| crystal | space group | case | functional | remark | result | experiment |
|---|---|---|---|---|---|---|
| L10 PdPt | P4/mmm | - | PET-OMat-S (machine-learned potential) | - | mixing enthalpy (reference states: Pt and Pd, both in space group Fm-3m) -47.22 meV/atom | - |
| CdHg2SeTe2 | P3m1 | (11-20) face, 9.2 Å slab | r2SCAN+rVV10 | doubtful: it includes the strain energy of another functional's geometry | surface energy 0.28 J/m² | - |
| CuGaSSe | Cc | (010) face, 3.8 Å slab | DFT-PBEsol | - | calculated band gap E_g 2.02 eV | bulk CuGaSSe (I-42d): optical gap = 1.92 eV (temperature not clearly stated, probably 77 K, absorption) |
| InGaS3 | C2/m | (100) surface, 8.0 Å film | DFT-r2SCAN | - | conduction band minimum below the vacuum level 5.11 eV | - |
| Zn2AsBr | R3m | (11-20) surface, 4.1 Å film | DFT-HSE06 | - | calculated band gap E_g 3.29 eV | - |
| Na5CuSb2 | R-3m | - | DFT-PBEsol | - | hole effective mass (harmonic mean over directions) 0.420 mₑ; highest Γ-point phonon frequency of the simulation cell 256.4 cm⁻¹ | - |
| Pd2CoCuIn8 | P422 | - | DFT (LDA) | - | electronic density of states near the Fermi level (within about 0.4 eV) 0.534 states/eV per atom | - |
| InGa2Al3As4P2 | P1 | - | DFT-PBEsol | - | CBM effective mass 0.09 mₑ | - |